{"formula": "InP", "case": "Cd–C complex (Cd_In–C_P), charge -1, spin 1/2, about C3v symmetry, nucleus: C with 3 In at 2.23 Å, part of the defect and with the most spin", "xc": "PBEsol on HSE06 geometries", "isotropic ¹³C hyperfine coupling a [MHz]": 54.3, "axial ¹³C hyperfine coupling b (A∥ = a + 2b) [MHz]": 37.1, "net spin on the atom (in its Voronoi cell) [electrons]": 0.492}
{"formula": "α-quartz SiO2(10-10) with 7.6 vicinal silanols per nm²", "case": "recoil ejection of Si(OH) from the surface, kick along the outward normal to the group Si(OH) as a whole, which has 3 Si-O bonds to the surface and whose Si lies 1.35 Å below the highest atom, 1.31 nm² cell at 0 K", "xc": "r²SCAN", "remark": "on a coarse k-mesh that may miss the band edges", "calculated band gap of the slab (before the kick) [eV]": 6.52}
{"formula": "shorted metal-ferroelectric-metal structure of Pca2_1 Hf₀.₅Zr₀.₅O₂(001) with W(110) as top and bottom electrodes", "case": "8 cation planes thick, ordered alloy, bcc W strained to fit the film, single domain, polarization counted from cubic fluorite, with Sn in place of all the outermost cations at its top interface", "xc": "RPBE on r2SCAN+rVV10 geometries", "remark": "not checked against measurements; an interface reacted; such voltages were far off in lab checks, mostly with the wrong sign", "built-in voltage (top electron barrier minus bottom, at zero displacement field) [V]": 0.40}
{"formula": "Si0.5Ge0.5(100)-(2×1), with one F on each dimer atom", "case": "etch step (*Ge)(*Si)(*SiF)GeF + HF(g) → (*Ge)(*SiF)GeF2 + *SiH (HF breaking the Ge-Si back bond), at the Ge that starts bonded to F at 1.75, Si at 2.40, Si at 2.47 and Ge at 2.44 Å, whose 2.40 Å bond breaks, 1.22 nm² cell", "xc": "HSE06-D3(BJ)//r2SCAN+rVV10 with a ωB97M-V cluster correction", "remark": "r2SCAN+rVV10 missed its lab check on barriers; one random arrangement of the alloy", "activation barrier (from the adsorbed state) [eV]": 2.06, "transition-state energy (relative to the separated reactants) [eV]": 1.55, "reverse barrier [eV]": 1.50}
{"formula": "AlI₃* → AlI₂* + I* step on Al-terminated Al₃Ti(110) at a N(CH₃)₂ precoverage of 3.6 nm⁻²", "case": "1.4 nm² cell", "xc": "harmonic transition-state theory on optB88-vdW//rev-vdW-DF2", "remark": "the same calculation in rev-vdW-DF2 missed its lab check on clean surfaces' barriers; the barrier may be too high, as the path starts above the reactants' lowest state; the saddle has no imaginary mode on a rigid slab; the layer rearranges into a higher form than its reference, and a lower one may exist; may be too fast, as any rise to the separated fragments isn't counted", "log10 of the reaction probability per collision from the gas (300 °C, if the layer doesn't block it)": -1.9}
{"formula": "an O vacancy near the interface of SiO2 on the polar faces of Al0.25Ga0.75N", "case": "1.1 Å into the amorphous SiO2 from interface 2, the N face, (000-1), of Al0.25Ga0.75N against SiO2, total charge 0, reaction: Si-Si + H2 → Si-H + H-Si", "xc": "HISS + transition-state theory with a kT/h prefactor", "remark": "one path at one site in one model; not checked against measurements", "log10 of the zero-point-corrected forward rate per second (at 125 °C)": -21.0, "log10 of the zero-point-corrected forward rate per second (at 400 °C)": -6.9, "log10 of the zero-point-corrected reverse rate per second (at 125 °C)": -11.8, "log10 of the zero-point-corrected reverse rate per second (at 400 °C)": -1.5}
{"formula": "monoclinic ZrO2", "sg": "P21/c", "case": "In on Zr's site, charge 0, spin 1/2, about C1 symmetry, nucleus: O with 3 Zr at 2.10 to 2.17 Å and 1 O at 2.33 Å, 2.33 Å from the atom with the most spin", "xc": "DD-PBE0 on HSE06 geometries", "remark": "a lower, rearranged state exists", "isotropic ¹⁷O hyperfine coupling a [MHz]": -43.8, "axial ¹⁷O hyperfine coupling b (A∥ = a + 2b) [MHz]": -47.4, "quadrupole coupling eQVzz/h of ¹⁷O [MHz]": -4.54, "net spin on the atom (in its Voronoi cell) [electrons]": 0.293}
{"formula": "the aqueous oxidation of the Si-Si bond of SiHF2-SiH3 (a cluster model of silicon) by H2O2 with NH3", "case": "3 further explicit waters, etchant at 1 mol/L, its parts already together, multistep oxidation", "xc": "ωB97M-V/SMD//B3LYP-D4", "remark": "this method missed its lab check", "Gibbs energy barrier at 25 °C (largest rise from the reactants or any minimum reached first) [kJ/mol]": 32.3, "log10 of the Eyring rate per bond in s⁻¹ (25 °C, 1 mol/L of preassociated etchant)": 7.1}
{"formula": "amorphous Si₂N₂O surface bearing 1.7 NH₂ groups, 3.4 OH groups and 3.4 NH groups per square nanometer", "case": "etch step (*NH)(*O)SiF2 + HF(g) → (*O)SiF3···*NH2 (HF adding across the Si-N back bond, with a neighbouring group of the surface as the proton's relay; once the site has reacted with 1 HF), at the Si that starts bonded to F at 1.58, F at 1.60, O at 1.62 and N at 1.68 Å, 1.18 nm² cell", "xc": "r2SCAN+rVV10", "remark": "its edge-sharing tetrahedra may be unusually reactive; one patch of a glass that a learned potential made; one site of one small amorphous model; the product has a lower form; the surface is metastable, as it has a lower form", "calculated gap of the thin slab with its surface states (with the products adsorbed) [eV]": 4.47}
{"formula": "rutile (O₂Ti)", "case": "Fe atom occupying a Ti lattice site, net spin 5 μB at charge -1 and 4 μB at charge -2", "xc": "r²SCAN", "remark": "depends on the cell's size; from an extrapolated curve; such values missed their lab check", "relaxation energy (charge -2, from the geometry of charge -1) [eV]": 0.48, "Huang Rhys factor (charge -2, from the geometry of charge -1)": 8.8}
{"formula": "HfO₂(-111) (monoclinic, clean surface)", "case": "F atom (in F5W; bonded to W, and to Hf of the surface; F-W 1.98 Å, F-surface Hf 2.17 Å) of the adsorbed product of the step WF6 → WF5* + F*, coverage 0.76 per nm²", "xc": "r2SCAN ΔSCF on r2SCAN+rVV10 geometries", "remark": "its lab check passed, but had no case like this; the product may have lower forms", "core-level F 1s binding energy (from the vacuum level of the adsorbate-free surface, calibrated to one measured line) [eV]": 691.08}
{"formula": "amorphous Si3N4 with 4.3 NH2 and 4.3 NH per nm²", "case": "etch step (*N)2(*NH)SiF + HF(g) + HF(g) → (*N)2SiF2 + *NH2 + HF(g) (HF breaking the Si-N back bond (to *NH), with a second HF as the proton's relay), at the Si that starts bonded to F at 1.61, N at 1.70, N at 1.78 and N at 1.82 Å, whose 1.70 Å bond breaks, 1.16 nm² cell", "xc": "r2SCAN+rVV10", "remark": "this method missed its lab check on barriers; a higher saddle may lie on the way; its edge-sharing tetrahedra may be unusually reactive; one patch of a glass that a learned potential made; one site of one small amorphous model; the path runs on past a lower adduct; the saddle covers only a later part of the step; the surface is metastable, as it has a lower form", "transition-state energy (relative to the separated reactants) [eV]": 0.54}